r2SCAN on an unrelaxed geometry taken from a crystal gives gaseous Mn(C17H23)2 (C17H23 has SMILES CC(C)(C)c1c[c-](C(C)(C)C)c2ccccc12) (from the crystal with space group P21/c, Z = 4 per primitive cell) an energy of the S = 3/2 state relative to the S = 5/2 state of 92 kJ/mol and an energy of the S = 1/2 state relative to the S = 5/2 state of 132 kJ/mol.